DFT results

monoclinic HfO2 (P21/c), C on O's site next to Ta on Hf's site, charge -2, at a 4-fold site of O, C1 symmetry by HSE06 at r2SCAN's lattice → carbon–tantalum bond distance in the defect center 2.032 Å